Computed values

Crystal & Case & Theory & Remark & BE(C 1s) relative to E$_{vac}$ of the surface prior to adsorption (single-line experimental calibration) [eV] \\
\hline
(101) surface of α-cristobalite SiO$_{2}$ with a single-silanol density of 4.9 nm⁻² & C atom (in C8H21HfN2O; bonded to 2 H, N and C; one of 4 alike) of the adsorbed product of the step O-Hf(NEt2)3* + H2O → O-Hf(NEt2)2(OH)* + HNEt2 (earlier: Hf(NEt2)4 binds at O-H and loses NEt2 as HNEt2), at a coverage of 0.61/nm² & HSE06 ΔSCF on r²SCAN+rVV10 geometries & its lab check passed, but had no case like this; the product may have lower forms & 290.58 \\